Simulation summary

Task: estimate the PBEsol on HSE06 geometries result for a barium-on-hafnium substitution next to a niobium-on-hafnium substitution in monoclinic hafnia (charge -2, spin 1/2, about C1 symmetry, nucleus: Nb with 7 O at 1.92 to 2.38 Å, part of the defect and with the most spin).
Answer: spin-up minus spin-down electron count in the atom's Voronoi cell 0.659 electrons